Within transition-state theory on optB88-vdW//r²SCAN+rVV10, the reaction OH* + ethanedithiol → C2H5S2* + H2O (ethanedithiol = 1,2-ethanedithiol) on amorphous HfO2 with 6.7 OH per nm² (1.19 nm² cell, gas at 10 Pa) (remark: not checked against measurements; one patch of a glass that a learned potential made; the product isn't quite the equation's) is found to have an Arrhenius activation energy of the gaseous product's desorption step, 250 °C of 0.41 eV and a common logarithm of k_des in s⁻¹ for the volatile product at 250 °C of 12.7.
Within transition-state theory on optB88-vdW//r²SCAN+rVV10, the reaction O-[C3H9Si]* + MoOF4 → O-MoOF3* + [C3H9Si]F at a full inhibitor layer of (dimethylamino)trimethylsilane (bound by SiMe3(NMe2) + H* → SiC3H9* + C2H7N; 2.8 per nm²) on amorphous SiO2 with 4.1 OH per nm² (1.45 nm² cell, gas at 10 Pa) (remark: not checked against measurements; one patch of a glass that a learned potential made; the separated products may be too high; the slab has a lower form; with estimated vibrations) is found to have an Arrhenius activation energy of the gaseous product's desorption step, 400 °C of 0.96 eV and a common logarithm of k_des in s⁻¹ for the volatile product at 400 °C of 11.8.
Within transition-state theory on HSE06-D3(BJ)//r²SCAN+rVV10, the reaction N-H* + SiH3Me → N-SiH2Me* + H2 (SiH3Me = methylsilane) on amorphous Si3N4 with 4.3 NH2 and 4.3 NH per nm² (1.16 nm² cell, gas at 10 Pa) (remark: not checked against measurements; its edge-sharing tetrahedra may be unusually reactive; one patch of a glass that a learned potential made; the slab has a lower form) is found to have an Arrhenius activation energy of the gaseous product's desorption step, 250 °C of 0.02 eV and a common logarithm of k_des in s⁻¹ for the volatile product at 250 °C of 12.5.
The reaction O-H* + InCp → O-In* + CpH (InCp = (cyclopentadienyl)indium) on a-Al2O3 with a surface OH coverage of 7.2 per nm² (cell footprint 1.11 nm², gas pressure set to 10 Pa) was studied in transition-state theory on optB88-vdW//r²SCAN+rVV10 (remark: not checked against measurements; one patch of a glass that a learned potential made; the slab has a lower form), where its Arrhenius activation energy of the gaseous product's desorption step, 250 °C equals 0.46 eV and its common logarithm of k_des in s⁻¹ for the volatile product at 250 °C equals 11.9.